Simulation summary

Formula, Symmetry, System, Method, Remark, Result, experimental value
Zr2Ru3PdSi3 (zirconium ruthenium palladium silicide), "Amm2, orthorhombic", "(110) slab, thickness t = 7.1 Å", r2SCAN+SOC, -, D(E) averaged from about 0.2 eV below to about 0.2 eV above EF 0.623 states/eV per atom, -
LaAlTa2O8 (lanthanum aluminum tantalum oxide), "P2, monoclinic", -, DFT-HSE06, -, volume 12 Å³/atom, -
Ta-Ru-Al compound TaRu5Al4, "P4/mmm, tetragonal", "neutral antisite ruthenium on the tantalum sublattice, 40-site supercell", SG4, -, D(E) averaged from about 0.4 eV below to about 0.4 eV above EF 0.682 states/eV per atom, -
In6Ga6PN9As2, Pm, close pair, BEEF-vdW, doubtful: it includes the strain energy of another functional's geometry, pair interaction energy (negative = attractive) -0.108 eV, -
Tl2SeBr6, I4/m, "(101) surface, 17.7 Å film", DFT-HSE06, -, E_vac − E_CBM 4.4 eV, -
Zr3Ir, I-42m, "(101) surface, 12.5 Å film", DFT-HSE06, -, calculated bandgap energy 0.0 eV, "bulk Zr3Ir (I-42m): band gap 0 eV (a metal, no gap)"
Zr6N5 (zirconium nitride), "C2/m, monoclinic", "(110) slab, thickness t = 9.3 Å", r2SCAN+SOC, -, calculated bandgap energy 0.0 eV, -
BaPt4Si4 (barium platinum silicide), "I4/m, tetragonal", "(001) slab, thickness t = 9.2 Å", DFT-r2SCAN, -, surface energy γ 1.1 J/m2, -
ThTlTe2Br, "P21/m, monoclinic", -, DFT-r2SCAN, -, min. internuclear distance 2.788 angstrom, -
YPt4Ge (yttrium platinum germanide), "Pmma, orthorhombic", -, DFT-r2SCAN, -, D(E) averaged from about 0.4 eV below to about 0.4 eV above EF 0.334 states/eV per atom, -
TaRh, Pmma, "(001) surface, 14.3 Å film", DFT-HSE06, -, calculated bandgap energy 0.0 eV, "bulk TaRh (phase not stated): band gap 0 eV (a metal, no gap)"
Nb8Ir, I4/mmm, "(100) surface, 19.4 Å film", vdW-DF2, -, calculated bandgap energy 0.0 eV, -
La-Ag-Zn compound LaAg3Zn2, "P63/mmc, hexagonal", "(10-10) slab, thickness t = 11.8 Å", optPBE-vdW, -, work function φ 4.1 eV, -
Sn5TeSe5, "P-1, triclinic", "arsenic atom occupying a selenium lattice site (site 1 of 3), 1 out of 15", optPBE-vdW, "doubtful: the cells may differ in a second way, such as a distortion that only some of them made, so their differences needn't come from the stated change", D(E) averaged from about 0.4 eV below to about 0.4 eV above EF 0.344 states/eV per atom, -
La-Y-Sc-In compound LaY2ScIn4, "R-3m, rhombohedral", "neutral antisite indium on the yttrium sublattice, 32-atom supercell, elemental reference states", DFT-r2SCAN, -, defect formation enthalpy ΔHf 0.5 eV, -
Ti-Nb-Sn compound Ti2NbSn, "Ama2, orthorhombic", "neutral antisite tin on the titanium sublattice (site 2 of 2), 32-atom supercell, elemental reference states", DFT-HSE06, doubtful: it includes the strain energy of another functional's geometry, defect formation enthalpy ΔHf 0.3 eV, -
ordered W1.5Mo1.5Al (10-10), "R32, rhombohedral", thickness t = 8.1 Å, DFT-r2SCAN, -, surface energy γ 3.1 J/m2, -
WTi2VC4 (tungsten titanium vanadium carbide), "C2/m, monoclinic", "(010) slab, thickness t = 6.0 Å", DFT-PBEsol, -, work function φ 4.2 eV, -
Ba-Ga-Sn compound Ba2Ga3Sn5, "P-4m2, tetragonal", "neutral missing barium atom, 30-site supercell", r2SCAN+SOC, -, D(E) averaged from about 0.4 eV below to about 0.4 eV above EF 0.385 states/eV per atom, -
AuAg2S2 (gold silver sulfide), "I4/mmm, tetragonal", "(101) slab, thickness t = 10.8 Å", vdW-DF-C09, -, D(E) averaged from about 0.2 eV below to about 0.2 eV above EF 0.284 states/eV per atom, -
Hf3Zr2C2N3, "I4mm, tetragonal", "neutral missing nitrogen atom (site 3 of 3), 50-site supercell", DFT-r2SCAN, -, D(E) averaged from about 0.4 eV below to about 0.4 eV above EF 0.253 states/eV per atom, -
HfNb2Ga2, P4/mbm, "(100) surface, 7.0 Å film", vdW-DF-C09, -, work function φ 3.8 eV, -
YRh3Sn2, P6mm, -, DFT (LDA), -, D(E) averaged from about 0.4 eV below to about 0.4 eV above EF 0.346 states/eV per atom, -
Co-Cu compound CoCu3, "C2/m, monoclinic", "(010) slab, thickness t = 3.7 Å", HISS, -, magnetization M 0.5 μB/atom, -
Zn2SnGeW2O12, "P-3, trigonal", -, DFT-PBEsol, -, volume 11 Å³/atom, -
ThGe (thorium germanide), "Fm-3m, cubic", "gallium atom occupying a germanium lattice site, 1 out of 16", DFT-PBEsol, -, substitution energy E_sub 1.1 eV, -
Y4SiSeS2, "P2/m, monoclinic", "zirconium atom occupying an yttrium lattice site (next to 3 S, 1 Se and 2 Si), 1 out of 16", DFT-r2SCAN, -, substitution energy E_sub 1.2 eV, -
CaPb2Te3 (calcium lead telluride), "P-3m1, trigonal", -, SOGGA, -, electron band mass 0.16 m_e, -
SrCu3Ge2 (strontium copper germanide), "C2/m, monoclinic", "(110) slab, thickness t = 3.9 Å", DFT-PBEsol, -, work function φ 3.5 eV, -
Mg-Pt-Ag compound Mg6Pt5Ag, "P2/m, monoclinic", -, HISS, -, D(E) averaged from about 0.4 eV below to about 0.4 eV above EF 0.193 states/eV per atom, -
Zr-Cu-Sn compound ZrCuSn, "Pnma, orthorhombic", "(010) slab, thickness t = 4.3 Å", DFT-PBEsol, -, D(E) averaged from about 0.2 eV below to about 0.2 eV above EF 0.866 states/eV per atom, -
TiCrC2 (titanium chromium carbide), "P63/mmc, hexagonal", "nitrogen atom occupying a carbon lattice site, 1 out of 16", DFT-HSE06, -, D(E) averaged from about 0.4 eV below to about 0.4 eV above EF 0.136 states/eV per atom, -